Computed values

compound & space group & case & method & remark & result \\
\hline
Ba6Ge2O & P21/c & H interstitial & a hydrogen-like model (on r²SCAN's band mass) & a hydrogen-like estimate & donor depth below E_c 0.01 eV; trap depth of the deepest defect level, relative to the nearest band edge 0.01 eV \\
MgTe & F-43m & Sn on Te's site & r²SCAN+rVV10, against HSE06's band edges & - & donor depth below E_c 2.43 eV; acceptor energy level E_A measured from the top of the valence band 1.96 eV; trap depth of the deepest defect level, relative to the nearest band edge 1.37 eV \\
layered perovskite Ca3Ti2O7 & - & Co-for-Ti substitution & r²SCAN, against HSE06's band edges & - & donor depth below E_c 2.89 eV; acceptor energy level E_A measured from the top of the valence band 1.74 eV; trap depth of the deepest defect level, relative to the nearest band edge 1.74 eV \\
Cd2SnSiP4 & I-4 & Mn on Sn's site & r²SCAN, against HSE06's band edges & - & donor depth below E_c 1.59 eV; acceptor energy level E_A measured from the top of the valence band 0.73 eV; trap depth of the deepest defect level, relative to the nearest band edge 0.97 eV \\
TaTeCl9 & C2/c & vanadium-for-Te substitution & r²SCAN+rVV10, against HSE06's band edges & - & donor depth below E_c 2.66 eV; acceptor energy level E_A measured from the top of the valence band 2.75 eV; trap depth of the deepest defect level, relative to the nearest band edge 1.07 eV \\
calcium molybdenum oxide CaMo2O7 & P21 & P-for-Mo substitution & r²SCAN, against HSE06's band edges & - & donor depth below E_c 3.95 eV; acceptor energy level E_A measured from the top of the valence band 1.50 eV; trap depth of the deepest defect level, relative to the nearest band edge 1.50 eV \\
InS & I4/mmm & interstitial C & r²SCAN, against HSE06's band edges & - & donor depth below E_c 0.06 eV; trap depth of the deepest defect level, relative to the nearest band edge 0.10 eV \\
Cu2Al2Se3S & C2 & Ge on S's site & r²SCAN, against HSE06's band edges & - & donor depth below E_c 1.74 eV; acceptor energy level E_A measured from the top of the valence band 1.36 eV; trap depth of the deepest defect level, relative to the nearest band edge 1.10 eV; defect emission peak energy 1.18 eV; classical capture barrier 1.85 eV \\
coesite (silicon(IV) oxide) & - & S interstitial & r²SCAN, against HSE06's band edges & - & donor depth below E_c 5.30 eV; acceptor energy level E_A measured from the top of the valence band 5.02 eV; trap depth of the deepest defect level, relative to the nearest band edge 2.68 eV \\
anatase TiO2 & I41/amd & interstitial Br & r²SCAN, against HSE06's band edges & - & donor depth below E_c 1.14 eV; acceptor energy level E_A measured from the top of the valence band 2.50 eV; trap depth of the deepest defect level, relative to the nearest band edge 1.52 eV \\
cadmoselite (cadmium(II) selenide) & - & Li interstitial & a hydrogen-like model (on r²SCAN's band mass) & a hydrogen-like estimate & donor depth below E_c 0.02 eV; trap depth of the deepest defect level, relative to the nearest band edge 0.02 eV \\
yttrium bismuth oxide Y3BiO6 & R-3 & Mg interstitial & r²SCAN, against HSE06's band edges & - & donor depth below E_c 2.24 eV; acceptor energy level E_A measured from the top of the valence band 2.49 eV; trap depth of the deepest defect level, relative to the nearest band edge 1.60 eV \\